Ag₃Zn₂Al₃ (space group P1̄, #2); r²SCAN; E_form 0.0 eV per atom
LaMgCuAg (space group F4̄3m, #216); r²SCAN; E_form -0.2 eV per atom
Tl₃CdMn₂Cl₉ (space group P3̄m1, #164); r²SCAN+U+rVV10; E_form -1.4 eV per atom
Ti₅RhGa₆ (space group Immm, #71); r²SCAN; E_form -0.5 eV per atom
K₂AuSbCl₆ (space group P1, #1); r²SCAN+rVV10; E_form -1.4 eV per atom
LaAg6Sn6 (space group Immm); r²SCAN; E_form -0.1 eV per atom
Ti5Ru4Ir (space group P4/mmm); r²SCAN; E_form -0.9 eV per atom
Sr₃Pt₃Zn (space group Cmcm, #63); r²SCAN; E_form -0.9 eV per atom
Rb₆SnCl₈ (space group R3̄, #148); r²SCAN+rVV10; E_form -2.1 eV per atom
Zr₆Si₂P (space group P6̄2m, #189); r²SCAN; E_form -0.9 eV per atom
Am₂O₂Cl (space group P3̄m1, #164); r²SCAN; E_form -3.0 eV per atom
Hf₂V₃Al (space group R3̄m, #166); r²SCAN; E_form -0.1 eV per atom
chalcopyrite MgSnSb₂; r²SCAN+rVV10; E_form -0.2 eV per atom
Sc₃NiIr₂Sn₃ (space group P6̄2m, #189); r²SCAN; E_form -0.8 eV per atom
Nb3Ru4Ga (space group R-3m); r²SCAN; E_form -0.4 eV per atom
CeSi (space group Pnma, #62); r²SCAN; E_form -0.7 eV per atom